Computed values

monoclinic HfO$_{2}$ (P2$_{1}$/c, #14), point defect Cr$_{\mathrm{Hf}}$, charge 0, spin 1, about C1 symmetry, nucleus: Hf with 7 O at 2.03 to 2.24 Å, 3.09 Å from the atom with the most spin by HSE06 (remark: hardly checked against measurements for such a metal; the isotropic part lacks core polarization) -> isotropic ¹⁷⁷Hf hyperfine coupling a 14.3 MHz, axial ¹⁷⁷Hf hyperfine coupling b (A∥ = a + 2b) 0.69 MHz